Computed values

r2SCAN+rVV10 run on Si36N22C28H54 model of a-SiCN:H at 39 at% H, reaction Si-CH3 + HF → Si-F + CH4 of one molecule with one Si-CH3 bond, in the activated complex, from one site chosen for its low-lying saddle point, scissile bond 1.86 Å, target Si with a first shell of 2 N and 2 C, leaving C with 3 H and 1 Si at 110°, 111° and 112° to the scissile bond (remark: the glass is a bond-switching model) finished: magnitude of the imaginary frequency with all other glass atoms fixed = 529 cm^-1, separation between the Si under attack and the departing C = 2.14 Å, distance between the attacked Si and the F of the molecule = 2.12 Å, F(molecule)–H(transferred) distance = 1.31 Å, C···H distance (leaving atom to transferred atom) = 1.25 Å